DFT results

DFT-PBEsol gives adsorbed B* on the (0001) facet of Ru [P63/mmc, #194] (bulk-terminated (01-19) vicinal with A and B steps in alternation, average terrace 10.5 Å, step-bound B at the A step (square-microfacet close-packed step), B spacing 8.1 Å along the step, 2 step-foot + 2 step-edge Ru neighbours) a height relative to the unrelaxed step edge of -0.57 angstrom, an in-plane offset Δx from the unrelaxed step edge in the step-down direction of 1.43 angstrom and a closest B-Ru contact of 2.08 angstrom.